the gas-phase reaction ZnClBr → ZnBr + Cl / a collision-limit estimate on r²SCAN-D4//PBE0-D3(BJ) (remark: not checked against measurements) / common logarithm of an upper bound on the high-pressure-limit rate constant in s⁻¹ at 200 °C -29.9 / common logarithm of an upper bound on the high-pressure-limit rate constant in s⁻¹ at 300 °C -21.8 / common logarithm of an upper bound on the high-pressure-limit rate constant in s⁻¹ at 400 °C -16.0
the gas-phase reaction Ir(MeCp)(CO)2 → Ir(CO)2 + MeCp / a collision-limit estimate on ωB97M-V//PBE0-D3(BJ) (remark: not checked against measurements; spin-orbit coupling is treated only roughly) / common logarithm of an upper bound on the high-pressure-limit rate constant in s⁻¹ at 200 °C -22.3 / common logarithm of an upper bound on the high-pressure-limit rate constant in s⁻¹ at 300 °C -15.1 / common logarithm of an upper bound on the high-pressure-limit rate constant in s⁻¹ at 400 °C -10.0
gas-phase reaction GaH3(py) → GaH3 + pyridine, py: pyridine / a collision-limit estimate on CCSD(T)//PBE0-D3(BJ) (remark: not checked against measurements) / common logarithm of an upper bound on the high-pressure-limit rate constant in s⁻¹ at 200 °C 6.1 / common logarithm of an upper bound on the high-pressure-limit rate constant in s⁻¹ at 300 °C 7.9 / common logarithm of an upper bound on the high-pressure-limit rate constant in s⁻¹ at 400 °C 9.2
gas-phase reaction SnH3(OSiMe3) → SnH3 + OSiMe3 / a collision-limit estimate on PBE0-D3(BJ) (remark: not checked against measurements) / common logarithm of an upper bound on the high-pressure-limit rate constant in s⁻¹ at 200 °C -23.7 / common logarithm of an upper bound on the high-pressure-limit rate constant in s⁻¹ at 300 °C -16.4 / common logarithm of an upper bound on the high-pressure-limit rate constant in s⁻¹ at 400 °C -11.3
gas-phase reaction TeMe(OMe) → TeMe + OMe / a collision-limit estimate on PBE0-D3(BJ) (remark: not checked against measurements; spin-orbit coupling is treated only roughly) / common logarithm of an upper bound on the high-pressure-limit rate constant in s⁻¹ at 200 °C -3.8 / common logarithm of an upper bound on the high-pressure-limit rate constant in s⁻¹ at 300 °C -0.1 / common logarithm of an upper bound on the high-pressure-limit rate constant in s⁻¹ at 400 °C 2.6
the gas-phase reaction Y(SiH3)3 → Y(SiH3)2 + SiH3 / a collision-limit estimate on CCSD(T)//PBE0-D3(BJ) (remark: not checked against measurements) / common logarithm of an upper bound on the high-pressure-limit rate constant in s⁻¹ at 200 °C -10.2 / common logarithm of an upper bound on the high-pressure-limit rate constant in s⁻¹ at 300 °C -5.5 / common logarithm of an upper bound on the high-pressure-limit rate constant in s⁻¹ at 400 °C -2.2
gas-phase reaction MoO2Cl2(OH2) → MoO2Cl2 + H2O / a collision-limit estimate on PBE0-D3(BJ) (remark: not checked against measurements; at the collision or kT/h limit) / common logarithm of an upper bound on the high-pressure-limit rate constant in s⁻¹ at 200 °C 13.0
gas-phase reaction AsMe2Ph → AsMe2 + Ph / a collision-limit estimate on PBE0-D3(BJ) (remark: not checked against measurements) / common logarithm of an upper bound on the high-pressure-limit rate constant in s⁻¹ at 200 °C -14.5 / common logarithm of an upper bound on the high-pressure-limit rate constant in s⁻¹ at 300 °C -8.6 / common logarithm of an upper bound on the high-pressure-limit rate constant in s⁻¹ at 400 °C -4.4
gas-phase reaction Si(OEt)4 → Si(OEt)3 + OEt / a collision-limit estimate on CCSD(T)//PBE0-D3(BJ) (remark: not checked against measurements) / common logarithm of an upper bound on the high-pressure-limit rate constant in s⁻¹ at 200 °C -36.4 / common logarithm of an upper bound on the high-pressure-limit rate constant in s⁻¹ at 300 °C -26.2 / common logarithm of an upper bound on the high-pressure-limit rate constant in s⁻¹ at 400 °C -19.1
the gas-phase reaction AuMe(CNMe) → AuMe + CNMe, CNMe: methyl isocyanide / a collision-limit estimate on ωB97M(2)//PBE0-D3(BJ) (remark: not checked against measurements) / common logarithm of an upper bound on the high-pressure-limit rate constant in s⁻¹ at 200 °C -2.2 / common logarithm of an upper bound on the high-pressure-limit rate constant in s⁻¹ at 300 °C 1.2 / common logarithm of an upper bound on the high-pressure-limit rate constant in s⁻¹ at 400 °C 3.6
gas-phase reaction GeI2 → GeI + I / a collision-limit estimate on CCSD(T)//PBE0-D3(BJ) (remark: not checked against measurements; spin-orbit coupling is treated only roughly) / common logarithm of an upper bound on the high-pressure-limit rate constant in s⁻¹ at 200 °C -12.2 / common logarithm of an upper bound on the high-pressure-limit rate constant in s⁻¹ at 300 °C -7.3 / common logarithm of an upper bound on the high-pressure-limit rate constant in s⁻¹ at 400 °C -3.9
gas-phase reaction InMe2(OMe) → InMe(OMe) + Me / a collision-limit estimate on ωB97M-V//PBE0-D3(BJ) (remark: not checked against measurements) / common logarithm of an upper bound on the high-pressure-limit rate constant in s⁻¹ at 200 °C -10.7 / common logarithm of an upper bound on the high-pressure-limit rate constant in s⁻¹ at 300 °C -5.6 / common logarithm of an upper bound on the high-pressure-limit rate constant in s⁻¹ at 400 °C -2.0
the gas-phase reaction AlCl3 → AlCl2 + Cl / a collision-limit estimate on ωB97M-V//PBE0-D3(BJ) (remark: not checked against measurements) / common logarithm of an upper bound on the high-pressure-limit rate constant in s⁻¹ at 200 °C -36.6 / common logarithm of an upper bound on the high-pressure-limit rate constant in s⁻¹ at 300 °C -27.2 / common logarithm of an upper bound on the high-pressure-limit rate constant in s⁻¹ at 400 °C -20.6
gas-phase reaction Ga(iPr-fmd) → Ga + iPr-fmd, iPr-fmd: N,N'-diisopropylformamidinato / a collision-limit estimate on ωB97M-V//PBE0-D3(BJ) (remark: not checked against measurements) / common logarithm of an upper bound on the high-pressure-limit rate constant in s⁻¹ at 200 °C -21.5 / common logarithm of an upper bound on the high-pressure-limit rate constant in s⁻¹ at 300 °C -14.8 / common logarithm of an upper bound on the high-pressure-limit rate constant in s⁻¹ at 400 °C -10.0
gas-phase reaction Hf(SiH3)(NMe2)3 → Hf(NMe2)3 + SiH3 / a collision-limit estimate on ωB97M(2)//PBE0-D3(BJ) (remark: not checked against measurements) / common logarithm of an upper bound on the high-pressure-limit rate constant in s⁻¹ at 200 °C -15.1 / common logarithm of an upper bound on the high-pressure-limit rate constant in s⁻¹ at 300 °C -9.2 / common logarithm of an upper bound on the high-pressure-limit rate constant in s⁻¹ at 400 °C -5.1
the gas-phase reaction LaCl2(NEtMe) → LaCl2 + NEtMe / a collision-limit estimate on r²SCAN-D4//PBE0-D3(BJ) (remark: not checked against measurements) / common logarithm of an upper bound on the high-pressure-limit rate constant in s⁻¹ at 200 °C -19.1 / common logarithm of an upper bound on the high-pressure-limit rate constant in s⁻¹ at 300 °C -12.4 / common logarithm of an upper bound on the high-pressure-limit rate constant in s⁻¹ at 400 °C -7.7
gas-phase reaction Hf(NEt2)(OMe)3 → Hf(OMe)3 + NEt2 / a collision-limit estimate on r²SCAN-D4//PBE0-D3(BJ) (remark: not checked against measurements) / common logarithm of an upper bound on the high-pressure-limit rate constant in s⁻¹ at 200 °C -16.9 / common logarithm of an upper bound on the high-pressure-limit rate constant in s⁻¹ at 300 °C -10.2 / common logarithm of an upper bound on the high-pressure-limit rate constant in s⁻¹ at 400 °C -5.5
gas-phase reaction Si(NSi2H6)(OMe)3 → Si(OMe)3 + NSi2H6, NSi2H6: disilylamido / a collision-limit estimate on ωB97M-V//PBE0-D3(BJ) (remark: not checked against measurements) / common logarithm of an upper bound on the high-pressure-limit rate constant in s⁻¹ at 200 °C -37.3 / common logarithm of an upper bound on the high-pressure-limit rate constant in s⁻¹ at 300 °C -27.3 / common logarithm of an upper bound on the high-pressure-limit rate constant in s⁻¹ at 400 °C -20.2
gas-phase reaction Ag(hfac)(PMe3) → Ag(hfac) + PMe3, hfac: hexafluoroacetylacetonato / a collision-limit estimate on ωB97M-V//PBE0-D3(BJ) (remark: not checked against measurements) / common logarithm of an upper bound on the high-pressure-limit rate constant in s⁻¹ at 200 °C 0.2 / common logarithm of an upper bound on the high-pressure-limit rate constant in s⁻¹ at 300 °C 3.3 / common logarithm of an upper bound on the high-pressure-limit rate constant in s⁻¹ at 400 °C 5.5
gas-phase reaction AsH → As + H / a collision-limit estimate on PBE0-D3(BJ) (remark: not checked against measurements) / common logarithm of an upper bound on the high-pressure-limit rate constant in s⁻¹ at 200 °C -14.9 / common logarithm of an upper bound on the high-pressure-limit rate constant in s⁻¹ at 300 °C -9.7 / common logarithm of an upper bound on the high-pressure-limit rate constant in s⁻¹ at 400 °C -6.0
gas-phase reaction TiCl3(NMe2) → TiCl3 + NMe2 / a collision-limit estimate on ωB97M(2)//PBE0-D3(BJ) (remark: not checked against measurements) / common logarithm of an upper bound on the high-pressure-limit rate constant in s⁻¹ at 200 °C -15.7 / common logarithm of an upper bound on the high-pressure-limit rate constant in s⁻¹ at 300 °C -9.7 / common logarithm of an upper bound on the high-pressure-limit rate constant in s⁻¹ at 400 °C -5.4
gas-phase reaction SiMe4 → SiMe3 + Me / a collision-limit estimate on r²SCAN-D4//PBE0-D3(BJ) (remark: not checked against measurements) / common logarithm of an upper bound on the high-pressure-limit rate constant in s⁻¹ at 200 °C -20.2 / common logarithm of an upper bound on the high-pressure-limit rate constant in s⁻¹ at 300 °C -13.3 / common logarithm of an upper bound on the high-pressure-limit rate constant in s⁻¹ at 400 °C -8.5
gas-phase reaction Mn(EtCp)2 → Mn(EtCp) + EtCp / a collision-limit estimate on ωB97M-V//PBE0-D3(BJ) (remark: not checked against measurements; the functionals disagree widely; a ground state's spin is unsure) / common logarithm of an upper bound on the high-pressure-limit rate constant in s⁻¹ at 200 °C -11.4 / common logarithm of an upper bound on the high-pressure-limit rate constant in s⁻¹ at 300 °C -5.5 / common logarithm of an upper bound on the high-pressure-limit rate constant in s⁻¹ at 400 °C -1.4
the gas-phase reaction ScCl2(SMe) → ScCl2 + SMe / a collision-limit estimate on PBE0-D3(BJ) (remark: not checked against measurements) / common logarithm of an upper bound on the high-pressure-limit rate constant in s⁻¹ at 200 °C -20.4 / common logarithm of an upper bound on the high-pressure-limit rate constant in s⁻¹ at 300 °C -13.7 / common logarithm of an upper bound on the high-pressure-limit rate constant in s⁻¹ at 400 °C -8.9
gas-phase reaction SnCl3(NEtMe) → SnCl3 + NEtMe / a collision-limit estimate on ωB97M(2)//PBE0-D3(BJ) (remark: not checked against measurements) / common logarithm of an upper bound on the high-pressure-limit rate constant in s⁻¹ at 200 °C -8.6 / common logarithm of an upper bound on the high-pressure-limit rate constant in s⁻¹ at 300 °C -3.7 / common logarithm of an upper bound on the high-pressure-limit rate constant in s⁻¹ at 400 °C -0.2
gas-phase reaction NbF4(OiPr) → NbF4 + OiPr / a collision-limit estimate on CCSD(T)//PBE0-D3(BJ) (remark: not checked against measurements) / common logarithm of an upper bound on the high-pressure-limit rate constant in s⁻¹ at 200 °C -25.5 / common logarithm of an upper bound on the high-pressure-limit rate constant in s⁻¹ at 300 °C -17.7 / common logarithm of an upper bound on the high-pressure-limit rate constant in s⁻¹ at 400 °C -12.2
gas-phase reaction TiCl(OiPr)3 → Ti(OiPr)3 + Cl / a collision-limit estimate on ωB97M-V//PBE0-D3(BJ) (remark: not checked against measurements) / common logarithm of an upper bound on the high-pressure-limit rate constant in s⁻¹ at 200 °C -27.6 / common logarithm of an upper bound on the high-pressure-limit rate constant in s⁻¹ at 300 °C -19.6 / common logarithm of an upper bound on the high-pressure-limit rate constant in s⁻¹ at 400 °C -14.0
the gas-phase reaction Ti(OH)4 → Ti(OH)3 + OH / a collision-limit estimate on CCSD(T)//PBE0-D3(BJ) (remark: not checked against measurements) / common logarithm of an upper bound on the high-pressure-limit rate constant in s⁻¹ at 200 °C -30.4 / common logarithm of an upper bound on the high-pressure-limit rate constant in s⁻¹ at 300 °C -22.0 / common logarithm of an upper bound on the high-pressure-limit rate constant in s⁻¹ at 400 °C -16.1
the gas-phase reaction Ga(SiH3)Cl2 → Ga(SiH3)Cl + Cl / a collision-limit estimate on PBE0-D3(BJ) (remark: not checked against measurements) / common logarithm of an upper bound on the high-pressure-limit rate constant in s⁻¹ at 200 °C -28.6 / common logarithm of an upper bound on the high-pressure-limit rate constant in s⁻¹ at 300 °C -20.7 / common logarithm of an upper bound on the high-pressure-limit rate constant in s⁻¹ at 400 °C -15.1
the gas-phase reaction SiBr(OMe)3 → SiBr(OMe)2 + OMe / a collision-limit estimate on ωB97M-V//PBE0-D3(BJ) (remark: not checked against measurements) / common logarithm of an upper bound on the high-pressure-limit rate constant in s⁻¹ at 200 °C -36.0 / common logarithm of an upper bound on the high-pressure-limit rate constant in s⁻¹ at 300 °C -26.3 / common logarithm of an upper bound on the high-pressure-limit rate constant in s⁻¹ at 400 °C -19.5
gas-phase reaction Ti(iPr)(OMe)3 → Ti(OMe)3 + iPr / a collision-limit estimate on ωB97M-V//PBE0-D3(BJ) (remark: not checked against measurements) / common logarithm of an upper bound on the high-pressure-limit rate constant in s⁻¹ at 200 °C -0.5 / common logarithm of an upper bound on the high-pressure-limit rate constant in s⁻¹ at 300 °C 3.3 / common logarithm of an upper bound on the high-pressure-limit rate constant in s⁻¹ at 400 °C 6.0
gas-phase reaction Ge(nBu)Cl3 → GeCl3 + nBu / a collision-limit estimate on r²SCAN-D4//PBE0-D3(BJ) (remark: not checked against measurements) / common logarithm of an upper bound on the high-pressure-limit rate constant in s⁻¹ at 200 °C -11.7 / common logarithm of an upper bound on the high-pressure-limit rate constant in s⁻¹ at 300 °C -6.1 / common logarithm of an upper bound on the high-pressure-limit rate constant in s⁻¹ at 400 °C -2.1